Calculated properties

Task: estimate the r2SCAN result for PbSe2Ta (P-6m2, #187).
Answer: density of states within about 0.2 eV of the Fermi level 0.406 states/eV per atom and mean Fermi velocity 5.362 10⁵ m/s

Q: What does PBEsol give for Cd3TeS2 (Cmc21) (+1.2% uniaxial strain along [100])?
A: The energy relative to the unstrained cell is 0.494 meV/atom and the uniaxial stress, positive in tension is 0.546 GPa.

Q: What does SevenNet-l3i5 (machine-learned potential) give for hafnia (C2/m, #12)?
A: The formation energy is -3.51 eV per atom.
As measured, HfO2 (monoclinic, P21/c) has a formation enthalpy of -1113 kJ/mol (298 K).

Q: What does PBEsol give for O5SbTa (P2/m, #10)?
A: The shortest distance from Sb to its first shell of neighbours is 1.913 Å and the longest distance from Sb to its first shell of neighbours is 2.054 Å.

Task: estimate the PBE result for ordered Ba0.5Sr0.5RuO3 (Imm2, #44) (+1% (001) biaxial strain, out-of-plane dimension fixed).
Answer: calculated band gap 0.00 eV

Task: estimate the PBE result for ordered Sn0.625Si0.375 (P3m1, #156).
Answer: formation energy 0.20 eV per atom

Task: estimate the PBE+D3 result for ordered Ba0.5Ca0.5FCl (P4mm, #99) (under uniaxial strain of +1.6% in the [001] direction).
Answer: calculated smallest direct gap 5.305 eV

Task: estimate the LDA result for Cd5MgS3Te3 (Pm, #6) ((001) biaxial strain, ε = +3.6%).
Answer: calculated smallest direct gap 0.401 eV

Q: What does MACE-MPA-0 (machine-learned potential) give for CaCdZn10 (P6/mmm, #191) (under uniaxial strain of +1.2% in the [11-20] direction)?
A: The volume is 17.5 Å³ per atom.

Task: estimate the LDA result for ordered PbS0.5Te0.5 (C2/m, #12) (ordered, space group R-3m) (remark: doubtful: it includes the strain energy of another functional's geometry).
Answer: energy relative to the C2/m order -19.38 meV/atom

Q: What does PET-OMat-S (machine-learned potential) give for ScIn3C3 (P63/mmc)?
A: The lowest optical phonon at the zone centre (negative if imaginary) is 44.23 cm⁻¹.

Task: estimate the AM05 result for hafnium orthosilicate (Cmmm, #65).
Answer: calculated smallest direct gap 1.825 eV